At the BEEF-vdW level, orthorhombic Mo$_2$CoB$_2$ (Immm, #71) ((001) biaxial strain, ε = +1%) shows an atomic volume of 10 Å3/atom.
According to PET-OMat-S+D3(BJ) (machine-learned potential), rhombohedral Ga$_2$Al$_2$BP$_5$ (R3m, #160) has an atomic volume of 18 Å3/atom.